(101) surface of α-cristobalite SiO2 with 4.9 Q³ silanols per nm², reaction O-GeF3* + H2O → O-GeF2(OH)* + HF (co-reactant's ligand exchange; following O-H* + GeF4 → O-GeF3* + HF; the grafted Ge is bonded to one O of the surface), in-plane supercell area of 1.63 nm² | r²SCAN+rVV10 | new Ge-O bond length in the product 1.74 Å | new H-O bond length in the product 0.98 Å